Within r2SCAN, Y2IrGeSi (space group No. 12) is found to have a D(E_F) of 0.40 per eV per atom.

RhIr2Sn4 (space group No. 12) was studied in r2SCAN, where its D(E_F) equals 0.38 per eV per atom.

Ag14InBi (space group No. 123) was studied in r2SCAN, where its D(E_F) equals 0.30 per eV per atom.

Within r2SCAN, InGa8Al2 (space group C2/m) is found to have a D(E_F) of 0.33 per eV per atom.

Within r2SCAN+U+rVV10, Cu2NpI6 (space group No. 12) is found to have a D(E_F) of 0.47 per eV per atom.

Ca2RhO3 (space group No. 71) was studied in r2SCAN, where its D(E_F) equals 0.17 per eV per atom.

TaCoPd (space group No. 12) was studied in r2SCAN, where its D(E_F) equals 0.31 per eV per atom.

ZrCuGeAs (space group No. 129) was studied in r2SCAN, where its D(E_F) equals 0.14 per eV per atom.

Sr2PtAl (space group No. 160) was studied in r2SCAN+rVV10, where its D(E_F) equals 0.79 per eV per atom.

ordered IrSn0.25Si0.75 (space group No. 6) was studied in r2SCAN, where its D(E_F) equals 0.48 per eV per atom.

CsEuS2 (space group No. 194) was studied in r2SCAN+rVV10, where its D(E_F) equals 0.66 per eV per atom.

Within r2SCAN, PdAuO2 (space group P63/mmc) is found to have a D(E_F) of 0.33 per eV per atom.